Computed values

formula  case  functional  remark  result
a regular Si-O bond near the interface of HfO2 on Si(001)  0.4 Å into the Si from interface 1, the upper (001) face of Si against HfO2, total charge 0, reaction: Si-O + H2O → Si-OH + H-O  RPBE  one path at one site in one model; the bonds that change differ from those named; not checked against measurements  energy of the initial state relative to the neutral site alone and H2O in the gas 0.82 eV; energy of the transition state relative to the neutral site alone and H2O in the gas 2.21 eV; energy of the final state relative to the neutral site alone and H2O in the gas 1.39 eV
a-In-Zn-O (cation ratio In:Zn = 2:1)  Zn atom (bonded to 4 O; 2.52 Å from the defect) at interstitial H (charge -1; as H on metal; nearest metals In at 1.9 Å, In at 2.0 Å, Zn at 2.5 Å, Zn at 2.8 Å and In at 3.0 Å)  r2SCAN  such values missed their lab check; a learned potential made the glass; usually not the lowest form at this charge; the sign means little, as η is near 1  quadrupole coupling C_Q of ⁶⁷Zn -17.4 MHz; field-gradient asymmetry η 0.90
second transition state in the aqueous cleavage of the Si-C bond of SiF3-C6H5 (a cluster model of a low-k film, as made or after a plasma) by F⁻  3 further explicit waters, etchant at 1 mol/L, associative path; at this point: Si-O forms  B3LYP-D4/C-PCM  -  Si-C distance (bond to the leaving group) 1.868 Å; magnitude of the imaginary frequency 48 cm-1; Si-O distance (forming bond) 2.939 Å; angle between the forming bond and the bond to the leaving group 178 degrees
thermal ALD of TiSi2 on Si-terminated C49-TiSi2(021) (axes a < c < b) from TiBr4, then SiH2I2  doses: 10 Pa for 2 s then 100 Pa for 10 s, with 5 s purges  a mean-field microkinetic model on r2SCAN+rVV10//rev-vdW-DF2 (worse than guessing on published processes)  this model missed its lab check; some by-products' volatility is assumed; no growth of TiSi2; that may be false, as this functional puts deposition too far uphill  net Si growth per cycle (100 °C) 0.00 atoms/nm²; net Ti growth per cycle (100 °C) 0.00 atoms/nm²; net Si growth per cycle (200 °C) 0.00 atoms/nm²; net Ti growth per cycle (200 °C) 0.00 atoms/nm²; net Si growth per cycle (300 °C) -0.025 atoms/nm²; net Ti growth per cycle (300 °C) -0.013 atoms/nm²
the gas-phase reaction Ru(CO)4(CNMe) → Ru(CO)4 + CNMe  CNMe: methyl isocyanide  ωB97M-V//PBE0-D3(BJ)  this method missed its lab check  Gibbs energy of reaction at 700 K and 1 bar 36 kJ/mol
heterostructure of SiO2 on 4H-SiC with (1-100) substrate orientation  O atom (bonded to 3 Si at 1.75 to 1.80 Å; 4.4 Å from the defect's centre; 2.8 Å into the amorphous SiO2 from the interface) at an O vacancy (charge +2; 5.4 Å into the amorphous SiO2 from the interface) in a stack  r2SCAN ΔSCF on HSE06 geometries  atoms' shifts narrowly missed their lab check; one small model of the interface  core-level O 1s binding-energy shift (relative to the mean line inside the amorphous SiO2 without the defect) 2.89 eV
hydrogenated amorphous silicon carbon nitride (SiCN:H) with 21 at.% H (model composition Si46N32C26H28)  reaction Si-H + HBr → Si-Br + H2 of one molecule with one Si-H bond, local environment of one typical 1.49 Å bond: 1 H, 1 N and 2 C around the attacked Si, 1 Si on the leaving H  r2SCAN+rVV10  the glass is a bond-switching model; this glass's gap and easiest reactions may be those of defects  zero-point correction to the energy of the molecule beside the bond before it reacts (relative to the free gas and the empty glass) 0.08 eV; zero-point correction to the transition-state energy (relative to the free gas and the empty glass) 0.00 eV; zero-point correction to the reaction energy (from the free gas and the empty glass, with the by-product removed to the gas) -0.09 eV
H2O* + Br* → HBr* + OH* over the Mo/Si-terminated (110) face of tetragonal MoSi2  -  optB88-vdW//rev-vdW-DF2  not checked against measurements  reaction energy (each species adsorbed separately) 0.89 eV
8-formula-unit SrZrO3 perovskite supercell with 1 Nb substituted for Zr and 1 N for O  stress-free P1 cell, most stable ordering found, pseudocubic frame with a ≤ b ≤ c  PBEsol  not checked against measurements; the cell is polar, so this may be a frozen ferroelectric's response; includes local shifts around the defects  ionic polarization from formal charges 4.7 μC/cm²
aqueous cleavage of the Si-O bond of Si(OH)3-OAl(OH)3⁻ (a cluster model of a silicate of Al) by acid hydrolysis with H3O⁺  3 added explicit waters, c(etchant) = 1 mol/L, associative path instead of the lowest path located  ωB97M-V/C-PCM//B3LYP-D4  this method missed its lab check; the metal has fewer neighbors than in many solids, so may react far more easily than its film; the metal may hold too few waters; forms with a further bridge, which can be much lower, were left out  Gibbs energy barrier at 25 °C (largest rise from the reactants or any minimum reached first) 88.5 kJ/mol
otherwise Cl-passivated Ge(001)-2×1 surface  reaction SiH3CH3(g) → SiH3* + CH3* (dissociative adsorption) at the two atoms of one dimer (bare Ge and bare Ge), periodic surface cell, 2.56 nm²  rev-vdW-DF2//r2SCAN+rVV10  r2SCAN+rVV10 missed its lab check on barriers; a higher saddle may lie on the way  activation barrier (from the adsorbed state) 1.73 eV; transition-state energy (relative to the separated reactants) 0.90 eV; reverse barrier 2.30 eV
cubic gallium arsenide  Li_i-Si_As associate, charge 0, atom: Si with 4 Ga at 2.38 to 2.42 Å and 1 Li at 2.46 Å, part of the defect  PBEsol ΔSCF on r2SCAN geometries  such values missed their lab check; one k-point can split like atoms by about 0.3 eV; the frozen core may make Si's shifts 10 to 20% too large; less sure, as charge may have moved towards the hole  core-level Si 2p binding-energy shift (relative to Si on Ga's site at charge +1) -2.30 eV
amorphous 2:1:3 indium-gallium-zinc oxide  In atom (bonded to 5 O; 2.91 Å from the defect) at interstitial H (charge +1; as a hydroxyl; nearest metals Ga at 2.5 Å, In at 2.5 Å, Ga at 2.8 Å, Zn at 2.9 Å and In at 2.9 Å)  LAK on r2SCAN geometries  such values missed their lab check, which had only other elements; a learned potential made the glass; the sign means little, as η is near 1  quadrupole coupling C_Q of ¹¹⁵In 278 MHz
protolytic ligand substitution of MoCl5(g) with CH3C(O)OH(g) that produces Mo(CH3C(O)O)Cl4(g) and releases HCl(g)  -  ωB97X-D3(BJ)  -  Mo-Cl distance (reacting bond in the first reactant) 2.28 Å; Mo-Cl Mayer bond order (reacting bond in the first reactant) 1.13; Hirshfeld charge on the Mo in the first reactant 0.65 e; H-O distance (reacting bond in the second reactant) 0.97 Å; H-O Mayer bond order (reacting bond in the second reactant) 0.95
a-Ga-Zn-O (cation ratio Ga:Zn = 1:2)  Zn atom (bonded to 4 O at 1.89 to 2.05 Å), defect-free, melt-quenched sample 7  HSE06 on r2SCAN geometries  such values missed their lab check; a learned potential made the glass  quadrupole coupling C_Q of ⁶⁷Zn 21.1 MHz
OAT transition state for RhH(PF3)3 + N2O giving RhH(O)(PF3)3 + N2 in the gas phase  S = 0 pathway  ωB97X-D3(BJ)  -  N-O distance (breaking bond) 1.65 Å; N-O Mayer bond order (breaking bond) 0.53; Rh-O distance (forming bond) 2.30 Å; Rh-O Mayer bond order (forming bond) 0.42
gaseous GaO(OH)  name: hydroxooxogallium  binary-encounter-Bethe (BEB) theory on G0W0 levels//ωB97X-D3(BJ)  not checked against measurements  total electron-impact ionization cross section at 100 eV 6.83 Å²; total electron-impact ionization cross section at 200 eV 5.97 Å²; total electron-impact ionization cross section at 500 eV 3.92 Å²; total electron-impact ionization cross section at 1000 eV 2.52 Å²
Cr at the Σ3 (111)[1-10] symmetric tilt grain boundary in fcc Cu  one solute atom per 0.66 nm²  r2SCAN  not checked against measurements  free-surface segregation energy from a substitutional site in bulk Cu (negative if bound) (solute at its most stable site on either fracture surface) -0.11 eV
c-boron phosphide  point defect Sr_B, atoms exchanged with reservoirs of the pure elements  r2SCAN with HSE06 band edges  not converged with the cell's size; not checked against measurements  formation energy with Fermi level in mid gap 7.68 eV; most stable charge with Fermi level in mid gap 0.00 e
amorphous In-Ga oxide (In:Ga = 1:5)  O atom (neighbours Ga at 1.85 Å (which has 4 O), Ga at 1.92 Å (5 O), Ga at 1.98 Å (5 O)), defect-free, quenched sample 1, 1 eV broadening, energy scale calibrated to ZnO's measured peak  r2SCAN with a full core hole  not checked against measurements; a learned potential made the glass  peak cross-section of the O K-edge absorption (1st of 3 peaks) 1.17 Mb; peak cross-section of the O K-edge absorption (2nd of 3 peaks) 0.81 Mb; peak cross-section of the O K-edge absorption (3rd of 3 peaks) 0.64 Mb
cubic rocksalt (B1) GaN with strontium and silicon substituting 4.17% and 4.17% of the cations, respectively  fully relaxed, single Ga44Sr2Si2N48 SQS  r2SCAN+rVV10  this method missed its lab check  energy relative to the wurtzite phase 847.8 meV per formula unit
a-In-Zn-O (cation ratio In:Zn = 1:2)  Zn atom (bonded to 5 O; to 4 O without the defect; 3.92 Å from the defect) at an O vacancy with one H 3.9 Å away (charge -1; as H on metal; the missing O was bonded to 1 In and 3 Zn; the metals nearest to the vacant site are In at 1.7 Å, Zn at 1.8 Å, In at 2.4 Å, In at 2.5 Å and Zn at 3.2 Å)  r2SCAN  not checked against measurements; a learned potential made the glass; it may ionize in a larger cell; metals trap two of the electrons, and in HSE06 such forms are almost never as stable as charge +1; includes a lasting rearrangement of the glass; without the cell's charged background, about 0.2 eV higher per unit of positive charge; with the core hole its sign may differ  initial-state Zn 1s binding-energy shift (relative to its element's mean in the defect-free film) 0.07 eV; initial-state Zn 1s binding-energy shift (relative to the same atom without the defect) -0.37 eV
a-In-Zn-O (cation ratio In:Zn = 5:1)  O atom (bonded to 4 In; 2.94 Å from the defect) at interstitial H (charge +1; as a hydroxyl; nearest metals Zn at 2.5 Å, In at 2.6 Å, In at 2.7 Å, In at 2.9 Å and In at 3.1 Å)  r2SCAN  such values missed their lab check; a learned potential made the glass; the sign means little, as η is near 1  quadrupole coupling C_Q of ¹⁷O 3.11 MHz; field-gradient asymmetry η 0.94
pristine (110) surface of rutile GeO2  ordered monolayer of the phosphonic acid C18H39O3P (R-PO(OH)2 → RPO3H* + H*, R = octadecyl, H* on a surface anion), coverage 3.74 molecules nm⁻², 2 per surface cell  optB88-vdW on rev-vdW-DF2 geometries  this kind of calculation missed its lab check; sensitive to the slab's thickness; such changes were mostly too negative; protons moved, so the layer isn't quite the equation's product  change in work function on coating (the step in the vacuum level, with no band bending) -2.44 eV